Simulation summary

ZnGeHfSnO6 (R3) | DFT (PBEsol) | volume 12.1 Å³/atom
NaBiSe2 (Fd-3m) | DFT (PBE) | calculated band gap 1.39 eV
zinc blende SiGe (F-43m) | PET-OMAD-S (machine-learned potential) | shear modulus (Hill average) 46.37 GPa | Young's modulus (Hill average) 115.7 GPa | elastic constant C11 120.8 GPa | elastic constant C12 54.36 GPa | elastic constant C44 57.97 GPa | Poisson's ratio (Hill average) 0.248
FePdSnPb3 (C2) | DFT (PBEsol) | energy of formation 0.02 eV/atom
FeCo3 (110) (Pmmm), thickness t = 6.0 Å | DFT (PBEsol) | mean distance to the nearest neighbour 2.425 Å | distance between the film's outermost nuclei 4.087 Å | shortest distance between two atoms 2.404 Å
HfTiN2 (Pmmn), (010) surface, 4.4 Å film | DFT (PBEsol) | mean distance to the nearest neighbour 2.114 Å | distance between the film's outermost nuclei 2.364 Å | shortest distance between two atoms 2.112 Å
SnSi2Ge3 (P3m1), (11-20) surface, 8.1 Å film, hydrogen-capped | DFT-LDA | ionization energy 4.62 eV
L10 NiFe (110) (P4/mmm), thickness t = 3.6 Å | MACE-MPA-0 (machine-learned potential) | surface energy 2.08 J/m2